DFT results

F₆RbSe in No. 166 | r2SCAN | calculated E_gap: 0.74 eV
Nb2Se9 in C2/c | r2SCAN+rVV10 | heat of formation: -0.59 eV per atom
AuCuMgRh in No. 216 | r2SCAN | unscreened Drude plasma frequency ħω_p: 5.14 eV | negative of the ratio of the real to the imaginary part of the permittivity at 633 nm: 0.38 | solar absorptance at zero transmittance: 39 % | fraction of daylight transmitted by a 10-nm-thick film: 29 % | ⟨ε_2^inter⟩ (800–2500 nm): 31
GaSn₂Zr₅ in No. 140 | r2SCAN | shear modulus μ: 57.1 GPa | Young's modulus: 147 GPa | Poisson's ratio ν: 0.28 | ρ_calc: 7.33 g cm⁻³ | modulus of hydrostatic compression: 112 GPa | A_U: 0.36
AlCl₆In in No. 5 | r2SCAN+rVV10 | minimum aluminum–chlorine bond distance d_min: 2.33 angstrom | minimum indium–chlorine bond distance d_min: 2.52 angstrom
SSe₂SiY₄ in No. 10 | r2SCAN | elastic stiffness constant C11: 145 GPa | elastic stiffness constant C12: 40.2 GPa | elastic stiffness constant C13: 54.2 GPa | elastic stiffness constant C22: 146 GPa | elastic stiffness constant C23: 55.0 GPa | elastic stiffness constant C33: 130 GPa
AlIn₂Ir₂PdZr₃ in No. 38 | r2SCAN | Drude plasma energy ħΩ_p: 2.77 eV | Fermi velocity v_F (rms): 4.09 ×10⁵ m/s | interconnect figure of merit ρλ: 30.6 ×10⁻¹⁶ Ω m² | minimum plasma energy ħω_p: 1.12 eV | plasma frequency along the direction where it is highest: 4.46 eV | resistivity–mean free path product along the best axis: 13.0 ×10⁻¹⁶ Ω m²
PtS₂V in No. 194 | r2SCAN | average Bader volume of Pt: 19.9 Å3 | average Bader volume of V: 8.7 Å3 | average Bader volume of S: 16.7 Å3
Au₃Ca₄Sn in No. 25 | r2SCAN | Au 5d electron count per atom (filled states): 9.8 | occupied Au 5d band centre relative to E_F: -4.67 eV | Sn 5s electron count per atom (filled states): 1.7 | occupied Sn 5s band centre relative to E_F: -7.19 eV | Sn 5p electron count per atom (filled states): 3.9 | occupied Sn 5p band centre relative to E_F: -1.80 eV
Ag₅Al₅Mg₂ in No. 47 | r2SCAN | average Bader volume of Mg: 7.7 Å3 | average Bader volume of Ag: 25.1 Å3 | average Bader volume of Al: 15.8 Å3
Au₇Sb in No. 12 | r2SCAN | ε_1 at 633 nm: -15 | ε″(633 nm): 17
Bi₂NTi₆ in No. 164 | r2SCAN | resistivity–mean free path product along the worst axis: 22.4 ×10⁻¹⁶ Ω m²
AlCrGa in No. 131 | r2SCAN | calculated E_gap: 0.00 eV
AgGa₂La₈ in No. 12 | r2SCAN | heat of formation: -0.30 eV per atom
Sc4AsSe2S in P2/m | r2SCAN | mean atomic volume: 19.8 Å³ per atom
SrCaY2 in P4mm | r2SCAN | optical reflectivity R at 450 nm: 54 % | optical reflectivity R at 550 nm: 58 % | optical reflectivity R at 633 nm: 62 % | optical reflectivity R at 650 nm: 63 %
Fe₆Ge₂N in No. 123 | r2SCAN (remark: metallic, and in good metals electrons carry most of the heat) | Pugh's ductility index (B/G): 2.38 | v_l: 5.57 km/s | speed of sound (transverse waves): 2.89 km/s | mean sound speed: 3.24 km/s | Debye temperature θ_D: 424 K | κ_min: 1.2 W/(m·K)
Cl₈HgMn₂Sn in No. 10 | r2SCAN+U+rVV10 | average Bader volume of Hg: 19.8 Å3 | average Bader volume of Mn: 11.6 Å3 | average Bader volume of Sn: 21.4 Å3 | average Bader volume of Cl: 29.1 Å3
Ba₂NiPt in No. 160 | r2SCAN+rVV10 | L*: 71 | a* value: -2 | colour coordinate b*: 1 | C*_ab: 2
Hg₂U in No. 191 | r2SCAN | DOS(E_F) (with SOC): 0.51 per eV per atom
Au₈MgPt₂ in No. 12 | r2SCAN | optical reflectivity R at 450 nm: 53 % | optical reflectivity R at 550 nm: 59 % | optical reflectivity R at 633 nm: 63 % | optical reflectivity R at 650 nm: 63 %
Al₂LaPd₅ in No. 71 | r2SCAN | average Bader volume of La: 21.7 Å3 | average Bader volume of Pd: 21.0 Å3 | average Bader volume of Al: 7.0 Å3
AgCeCl₈K₂ in No. 2 | r2SCAN+rVV10 shifted to the HSE06 gap | 589 nm refractive index for polarization 32° off the c-axis: 1.66 | 589 nm refractive index along an indicatrix axis inclined at 35° to a: 2.05 | refractive index for 589 nm light polarised at an angle of 49° to the b-axis: 2.29
Al₁₀O₁₉Si₂ in No. 6 | r2SCAN shifted to the HSE06 gap | lowest photon energy with direct absorption coefficient α_dir ≥ 1 μm⁻¹: 6.54 eV | calculated energy difference ΔE (absorption onset minus band gap): 1.00 eV | lowest photon energy with direct absorption coefficient α_dir ≥ 10 μm⁻¹: 7.96 eV | direct contribution to the absorption coefficient at 589 nm: 0.00 per μm | ideal PCE at 0.5 μm absorber thickness (direct transitions only): 0.0 %
Cs2Cu3VF12 in Cm | r2SCAN+U | Cs 5p electron count per atom (filled states): 6.0 | centroid of the occupied Cs 5p PDOS (E_VBM = 0): -6.67 eV | Cu 3d electron count per atom (filled states): 9.1 | centroid of the occupied Cu 3d PDOS (E_VBM = 0): -3.51 eV | V 3d electron count per atom (filled states): 2.7 | centroid of the occupied V 3d PDOS (E_VBM = 0): -4.10 eV
D024 HfPd₃ in No. 194 | r2SCAN (remark: metallic, and in good metals electrons carry most of the heat) | electronic thermal conductivity from the Wiedemann–Franz law at 300 K: 62 W/(m·K) | Pugh's ductility index (B/G): 2.17 | v_l: 4.92 km/s | speed of sound (transverse waves): 2.63 km/s | mean sound speed: 2.93 km/s | Debye temperature θ_D: 348 K | κ_min: 0.90 W/(m·K)
Co2InGa in P4/mmm | r2SCAN | optical reflectivity R at 450 nm: 44 % | optical reflectivity R at 550 nm: 45 % | optical reflectivity R at 633 nm: 49 % | optical reflectivity R at 650 nm: 51 %
Br₄CoMg in No. 12 | r2SCAN+U+rVV10 shifted to the HSE06 gap | long-wavelength index of refraction: 1.92 | ε_∞: 3.67 | 589 nm refractive index: 1.96 | birefringence in the long-wavelength limit: 0.045 | birefringence value (Δn) at λ = 589 nm: 0.050 | Abbe value: 29
PdS₄Ti₂ in No. 227 | r2SCAN | bulk modulus K: 107 GPa
BaCl₃H in No. 14 | r2SCAN+rVV10 | magnitude of C_Q(H): 0.079 MHz | highest H NQR frequency: 0.060 MHz
LaAgZn2 in Fm-3m | r2SCAN | unscreened Drude plasma frequency ħω_p: 3.62 eV | lowest plasmon excitation energy: 11.94 eV | negative of the ratio of the real to the imaginary part of the permittivity at 633 nm: 0.34 | solar absorptance at zero transmittance: 40 % | fraction of daylight transmitted by a 10-nm-thick film: 26 % | ⟨ε_2^inter⟩ (800–2500 nm): 36
HfRh₆V in No. 123 | r2SCAN | resistivity–mean free path product along the worst axis: 10.8 ×10⁻¹⁶ Ω m²